Calculated properties

We ran PBEsol on r2SCAN+rVV10 geometries on a metal-ferroelectric-metal stack of (001)-oriented Pca2_1 Hf₀.₅Zr₀.₅O₂ and Co-terminated CoSi₂(001) at zero bias (8 cation planes thick, ordered alloy, fluorite-type CoSi2 strained to fit the film, abrupt single-domain model, polarization counted from cubic fluorite, polarized from bottom to top, with one O vacancy in the outermost layer at the bottom interface, one per 53 Å², neutral cell) (remark: not checked against measurements; the electrode is strained by up to 5.1%) and found that its formation energy of a vacancy with respect to O₂ at 0 K, without correction is 4.00 eV.